{"formula": "Zr diffusion in bulk Mo", "xc": "RPBE", "remark": "the same calculation in r2SCAN missed its lab check", "Em of the Zr–vacancy complex on Mo sites [eV]": 1.30}
{"formula": "amorphous SiO2 (1.4 free OH nm⁻²)", "case": "one impact of a neutral 50 eV Ar atom, incident at 55° from the normal, on a line that passes 1.36 Å from O 3.6 Å below the top and 1.60 Å from O 4.2 Å below the top, slab at 0 K, depths below the host's highest atom, negative above it", "xc": "r²SCAN molecular dynamics", "remark": "one trajectory, not a mean; a learned potential made the glass", "projectile–nearest-atom separation at 26 fs [Å]": 2.53, "projectile–nearest-atom separation at 30.2 fs [Å]": 2.52, "projectile–nearest-atom separation at 55.5 fs [Å]": 1.92, "projectile–nearest-atom separation at 74.7 fs [Å]": 1.46, "projectile–nearest-atom separation at 85.9 fs [Å]": 2.00, "projectile–nearest-atom separation at 301.3 fs [Å]": 2.70}
{"formula": "•N≡Ga3 dangling bond with an added F, near the interface of Si3N4 on polar-face GaN", "case": "1.1 Å inside GaN from interface 2, Si3N4/GaN on the (000-1) N face", "xc": "HSE06", "remark": "one site in one model; the site was built around H, so may be tight; a lower structure may be missing; not checked against measurements", "passivation reaction energy relative to F2 molecules, with the Fermi level at GaN midgap (negative if exothermic) [eV]": -1.49, "energy of passivation by HF with release of 1/2 H2 (exothermic if negative), Fermi level at mid-gap of GaN [eV]": 1.42}
{"formula": "interstitial O in a stack of monoclinic HfO2(010) between Mo(110) electrodes", "case": "6.2 Å from the electrode's outer plane at interface 1, in the monoclinic HfO2, 9.4×10¹³ per cm²", "xc": "LAK", "remark": "one site in one model; the defect moves or rebonds away from this site; only one void was searched; not checked against measurements", "E_f at the electrode's EF (O2 molecule reference) [eV]": -3.96}
{"formula": "polar orthorhombic (Pca21) HfO2 with Sr on 3.12% of the cation sites and Mo on 3.12% of the cation sites", "case": "fully relaxed, one Hf30SrMoO64 special quasirandom structure (SQS), single-domain, x_1 along the long axis and x_3 along P, with P referenced to fluorite", "xc": "LDA", "remark": "not checked against measurements", "piezoelectric tensor component e33 [C/m²]": -1.54, "piezoelectric tensor component e31 [C/m²]": -1.63, "piezoelectric tensor component e32 [C/m²]": -1.42, "piezoelectric tensor component e15 [C/m²]": -0.17, "piezoelectric tensor component e24 [C/m²]": 0.76}
{"formula": "monoclinic zirconia", "case": "point defect Cr_Zr, charge 0, spin 1, about C1 symmetry, nucleus: Zr with 7 O at 2.06 to 2.28 Å, 3.27 Å from the atom with the most spin", "xc": "DD-PBE0 on HSE06 geometries", "remark": "not checked against measurements", "e²qQ/h (⁹¹Zr) [MHz]": -25.9}
{"formula": "rutile germanium dioxide", "sg": "P4_2/mnm", "case": "point defect Ta_Ge, total magnetization (μB): 0 for q = +1, 1 for q = 0", "xc": "HISS", "remark": "this method missed its lab check", "(+/0) level relative to the valence band maximum [eV]": 4.22, "donor ionization energy (+/0) [eV]": 0.82}
{"formula": "nickel monoaluminide (NiAl)", "sg": "Pm-3m", "case": "ruthenium atoms randomly occupying nickel lattice sites, defect-to-lattice-site ratio 6.1:100, corresponding to 12% of the nickel positions", "xc": "PBEsol", "rms displacement u_rms of atoms from their lattice sites [Å]": 0.04, "largest eigenvalue of the strain tensor relative to the volume-matched perfect crystal, in any cell, accurate to within 2 points [%]": 0.4}
{"formula": "a-In-Ga-O (cation ratio In:Ga = 2:1)", "case": "defect-free", "xc": "r²SCAN with semicore states", "remark": "such values missed their lab check; a learned potential made the glass", "mean ¹⁷O QCC magnitude (C_Q, average of 8 quenched configurations) [MHz]": 3.56, "mean absolute ¹⁷O quadrupolar coupling constant C_Q (minimum of 8 quenched samples) [MHz]": 3.38, "highest per-sample mean magnitude of the ¹⁷O nuclear quadrupole coupling constant C_Q across 8 quenched samples [MHz]": 3.90, "1σ scatter of the mean quadrupole coupling constant magnitude C_Q of ¹⁷O over 8 quenched samples [MHz]": 0.20, "average magnitude of the ⁷¹Ga quadrupole coupling constant C_Q, mean of 8 quenched samples [MHz]": 19.1, "average magnitude of the ⁷¹Ga quadrupole coupling constant C_Q, minimum of 8 quenched samples [MHz]": 16.2}
{"formula": "Si", "sg": "Fd-3m", "case": "Rh on Si's site at the 90° Shockley partial, Burgers vector 1/6⟨112⟩, line along ⟨110⟩, glide plane (111), core structure: glide set, with the single-period reconstruction, one defect per 15.4 Å of line", "xc": "HSE06 on r²SCAN geometries", "remark": "not checked against measurements", "stable q (core site, EF − EV = Eg/2) [e]": -1, "equilibrium charge state q in the bulk for EF = E_VBM + Eg/2 [e]": 1, "0/-1 charge-state transition energy at the dislocation core, referenced to the bulk valence band edge [eV]": 0.34, "(+1/0) transition level above the bulk valence band maximum for the defect in bulk material [eV]": 0.59, "(0/-1) transition level above the bulk valence band maximum for the defect in bulk material [eV]": 0.88}
{"formula": "SnO2 (amorphous)", "case": "reaction Sn-O + HBr → Sn-Br + H-O of one molecule with one Sn-O bond, product state for one 1.93 Å Sn–O bond chosen for a low-energy transition state, attacked Sn bonded to 5 O, leaving O bonded to 2 Sn with a bond angle of 128°", "xc": "r²SCAN+rVV10", "remark": "a learned potential made the glass; the molecule falls apart with no barrier; the attacked bond doesn't fully break", "q_Bader(attacked Sn) [e]": 2.46, "QTAIM charge of the leaving O atom [e]": -1.30, "Bader charge of the molecule-derived Br [e]": -0.50, "Bader charge of the transferred hydrogen [e]": 0.64}
{"formula": "the reaction TiCpCl3* + H* → TiCl3* + CpH* on Al-terminated γ-TiAl(110) precovered with 6.6 H per nm²", "case": "1.37 nm² cell", "xc": "RPBE//rev-vdW-DF2", "remark": "the layer rearranges into a lower form than its reference; the clean surface's value is doubtful; it binds differently on the clean surface", "transition-state energy relative to that on the clean surface, both referenced to the gas phase [eV]": -0.15}
{"formula": "the aqueous cleavage of the Si-P bond of SiF3-PH2 (a cluster model of phosphorus-doped silicon) by HF2⁻", "case": "3 further explicit waters, etchant at 1 mol/L, associative path", "xc": "ωB97M-V/SMD//B3LYP-D4", "remark": "this method missed its lab check; no saddle was found, so a constrained structure stands in for it", "electronic energy of the Si–F bond-forming first transition state with respect to the separated reactants [kJ/mol]": -20.3}
{"formula": "gas-phase reaction between MoO2Cl2 and HCOOH yielding the addition product MoO(HCOO)(OH)Cl2", "xc": "r²SCAN-D4//ωB97X-D3(BJ)", "remark": "not checked against measurements", "enthalpy barrier at 298 K with respect to the free reactants on the singlet potential energy surface [kJ/mol]": -5.8}
{"formula": "a C dangling bond (backed by three C) near the interface of SiO2 on diamond(111)", "case": "0.7 Å into the diamond from interface 1, total charge +1, reaction: C-H + H on an anion → bare C + H2", "xc": "r²SCAN + harmonic transition-state theory", "remark": "one path at one site in one model; only H's modes are counted; no tunnelling; not checked against measurements", "hydrogen/deuterium rate ratio of the forward reaction at 125 °C": 4.1, "hydrogen/deuterium rate ratio of the forward reaction at 400 °C": 2.0, "factor by which the reverse reaction is faster with hydrogen than with deuterium at 125 °C": 1.3, "factor by which the reverse reaction is faster with hydrogen than with deuterium at 400 °C": 1.4}
{"formula": "one Xe atom on free-standing monolayer h-BN with a 16-atom hole (four rings, fused as in pyrene) whose 10 rim atoms each carry one H", "case": "in its physisorption well on the upper side, the relaxed defect's two sides differing and one being called the upper", "xc": "r²SCAN+rVV10", "guest height above the sheet's central plane [Å]": 1.47, "lateral distance from the defect center [Å]": 0.78, "net atomic charge of Xe from Bader analysis [e]": 0.01, "shortest distance between the guest Xe and the H atoms of the sheet [Å]": 3.29, "largest atomic shift in the 2D host lattice [Å]": 0.11, "net spin magnetic moment μs [Bohr magnetons]": 0.00}